Calculations on a lone W ad-atom on Fe(100) with transition-state theory on RPBE (remark: the same calculation in r2SCAN+rVV10 missed its lab check on barriers; the prefactor is assumed, and may be tenfold off) yield an adatom-surface atom exchange rate per path at 25 °C of 120000 s⁻¹, an adatom-surface atom exchange rate per path at 100 °C of 3.1e+06 s⁻¹, an adatom-surface atom exchange rate per path at 250 °C of 1.3e+08 s⁻¹ and an adatom-surface atom exchange rate per path at 400 °C of 9.9e+08 s⁻¹.
Calculations on substitutional Co on the B site (Co_B) in freestanding monolayer h-BN with r2SCAN+rVV10 + spin-orbit coupling (remark: the conduction band edge is a weakly bound state; such values missed their lab check) yield a donor ionization energy (+/0) of 5.61 eV and a trap depth Ec − Et (0/−) of 1.99 eV.